According to optB88-vdW, Ag substituting for Pb (site 1 of 3) in PbGe (P3m1) (1 in 12) (remark: doubtful: it includes the strain energy of another functional's geometry) has a substitution energy of 0.54 eV.
According to LDA, a SnSi2Ge3(11-20) slab (P3m1) (H-terminated 4.0 Å slab) has a theoretical band gap of 1.92 eV.
According to HSE06@PBE, a two-dimensional crystal of In2SeS (R3m) (1L) (remark: doubtful) has an ionization potential of 6.78 eV.
According to r²SCAN, the (010) facet of BaAu2PbO4 (barium gold lead oxide) (C2/m) (d_slab = 3.8 Å) has an electron affinity of 4.84 eV.
According to LDA, MgSiO3 ilmenite has a theoretical widest gap near the Fermi level of 6.430 eV and a theoretical gap between filled and empty levels of 6.430 eV. As measured, MgSiO3 (enstatite, Pbca) has a band gap of 8.8 eV (300 K, normal-incidence specular reflectance).
According to LDA, Sr3AsBr3 (Pm-3m) has a bulk modulus of 37 GPa.
At the GGA-PBEsol level, a sheet of HfSSe (R3m) (2 layers) (remark: doubtful) shows an ionization potential of 6.52 eV.
According to GGA-PBEsol, the (101) facet of Co2NiSi6 (cobalt nickel silicide) (I4/mmm) (d_slab = 14.8 Å) has a work function of 4.82 eV.
According to GGA-PBEsol, intermetallic RhPd (R-3m) has a volume of 14.0 Å³ per atom.
At the PBE+D4 level, a two-dimensional crystal of As4P3I3 (Cm) (2-layer-thick film) (remark: doubtful) shows an ionization potential of 5.23 eV.
At the PBEsol+D3 level, an intermetallic Mg2Bi(010) slab (Amm2) (d_slab = 7.1 Å) shows a work function of 3.96 eV.
At the rVV10 level, Bi4S3Se3 (Pm) shows a hole mass (harmonic mean over directions) of 0.760 m_e.
At the GGA-PBEsol level, intermetallic RuRh (R-3m) shows a density of states within about 0.2 eV of the Fermi level of 0.978 states/eV per atom and a mean Fermi velocity of 6.276 10⁵ m/s.
At the r²SCAN+rVV10 level, a two-dimensional crystal of PbBr2 (lead bromide) shows an ionization potential of 7.27 eV.
According to PBEsol+SOC, a (100) surface slab of Pt2GeSi (film thickness ca. 7 Å, Miller indices {110} in the underlying tetragonal lattice, Zr substitution at the outermost Ge positions) has a theoretical band gap of 0.00 eV.
According to GGA-PBE, an As-for-Te substitution in a sheet of GaTlSeTe (25% As-doped) has a density of states within about 0.4 eV of the Fermi level of 0.149 states/eV per atom.
According to HSEsol, a two-dimensional crystal of 1T-SnSe2 (3-layer-thick film) has an electron affinity of 5.26 eV. When SnSe2 (P-3m1) is measured, the electron affinity is 5.18 eV (n-type).
According to WC, a Nb4As3P(010) slab (Cm) (d_slab = 8.5 Å) has a density of states within about 0.2 eV of the Fermi level of 0.669 states/eV per atom.
According to r²SCAN, neutral Cu on the Ga site in θ-Ga2Cu (P4/mmm) (Cu-rich case, periodic cell with 24 atoms) has a defect formation energy of 0.14 eV.
At the LDA level, a (110) surface slab of V2CB (around 8 Å thick, {100} surface in the parent cubic setting, substitutional Ti on the outermost V sites) shows a theoretical band gap of 0.00 eV.
According to PBE0@PBE, In2AlGaO6 (Cm) has a theoretical band gap of 4.03 eV.
At the GGA-PBEsol level, the (100) surface of TiVO4 (P-421m) (9.1 Å film) shows a mean distance to the nearest neighbour of 1.821 Å, a distance between the film's outermost nuclei of 8.775 Å and a shortest distance between two atoms of 1.737 Å.
According to GGA-PBE, Zn2CdS3 (zinc cadmium sulfide) (Cmc2_1) has a static permittivity of 9.6.
According to PET-OMat-S (machine-learned potential), AlGa3P3As (Cm) has a volume of 21.5 Å³ per atom.